DFT results

compound	system	functional	remark	thermodynamic threshold (T = 0 K) [eV]
the gas-phase dissociative ionization e⁻ + GeCl3(OPh) → GeCl2(OPh) + Cl⁺ + 2 e⁻	-	B2GP-PLYP-D3(BJ)//ωB97X-D3(BJ)	not checked against measurements	16.73
the gas-phase dissociative ionization e⁻ + CoHF2 → CoHF + F⁺ + 2 e⁻	-	PBE0-D3(BJ)//ωB97X-D3(BJ)	not checked against measurements	21.00
the gas-phase ion-pair formation e⁻ + GeCl3(OPh) → GeCl2(OPh)⁺ + Cl⁻ + e⁻	-	ωB97M-V//ωB97X-D3(BJ)	not checked against measurements	8.26
gas-phase dissociative ionization e⁻ + Ni(MeCp)F → NiF + MeCp⁺ + 2 e⁻	-	ωB97M-V//ωB97X-D3(BJ)	not checked against measurements; a ground state's spin is unsure	11.49
the gas-phase dissociative electron attachment e⁻ + MoCpCl(CO) → MoCl(CO) + Cp⁻	-	PBE0-D3(BJ)//ωB97X-D3(BJ)	not checked against measurements	1.99
gas-phase ion-pair formation e⁻ + Me2SO → CH3S(O)CH2⁺ (rearranged) + H⁻ + e⁻	parent molecule: dimethyl sulfoxide	CCSD(T)//ωB97X-D3(BJ)	not checked against measurements	10.81
the gas-phase dissociative electron attachment e⁻ + SiH3(NEtMe) → SiH3 + NEtMe⁻	-	ωB97M-V//ωB97X-D3(BJ)	not checked against measurements	3.24
gas-phase dissociative ionization e⁻ + Hf(OMe)4(NCMe) → Hf(OMe)4 + MeCN⁺ + 2 e⁻	NCMe: acetonitrile	B2GP-PLYP-D3(BJ)//ωB97X-D3(BJ)	not checked against measurements	12.39
the gas-phase dissociative electron attachment e⁻ + SiPhF3 → SiPhF2⁻ + F	-	r2SCAN-D4//ωB97X-D3(BJ)	not checked against measurements	5.18
Sn(SiH₃)₂⁺ (isomerized) + SiH₃ + 2e⁻ channel in electron-impact ionization of gas-phase Sn(SiH₃)₃	-	r2SCAN-D4//ωB97X-D3(BJ)	not checked against measurements	9.28
gas-phase dissociative ionization e⁻ + ZrMeCl3 → ZrMeCl2 + Cl⁺ + 2 e⁻	-	ωB97M-V//ωB97X-D3(BJ)	not checked against measurements	18.08
BaF(g) + e⁻ → Ba(g) + F⁻(g)	-	B2GP-PLYP-D3(BJ)//ωB97X-D3(BJ)	not checked against measurements	2.54